* orthorhombic CsNa2BO3 (Pmmn): DFT (r2SCAN) bulk modulus B_0 54 GPa
* monoclinic Fe4CoSb2Te2 (Cm): DFT (r2SCAN) bulk modulus B_0 60 GPa
* monoclinic Ti8O15 (C2/m): DFT (r2SCAN) bulk modulus B_0 146 GPa
* TaIrSi (F-43m): DFT (r2SCAN) bulk modulus B_0 229 GPa
* orthorhombic Os2Ga5Si (Cmm2): DFT (r2SCAN) bulk modulus B_0 137 GPa
* tetragonal YAlSi (I4_1md): DFT (r2SCAN) bulk modulus B_0 92 GPa
* triclinic Sr7LuMn8Se8O48 (P1): r2SCAN+U bulk modulus B_0 122 GPa
* cubic RhPtGe (F-43m): DFT (r2SCAN) bulk modulus B_0 206 GPa
* tetragonal La2ScRh4Al (I4/mmm): DFT (r2SCAN) bulk modulus B_0 109 GPa
* Li6BaHf2Ti6O20 (R-3): r2SCAN+U bulk modulus B_0 95 GPa
* hexagonal Cm3O (P6_322): DFT (r2SCAN) bulk modulus B_0 62 GPa
* ilmenite-type MnSnO3: r2SCAN+U bulk modulus B_0 158 GPa [expt.: MnSnO3 (perovskite, Pnma): bulk modulus = 196 GPa (high-pressure phase, extrapolated to zero pressure, diamond-anvil powder XRD)]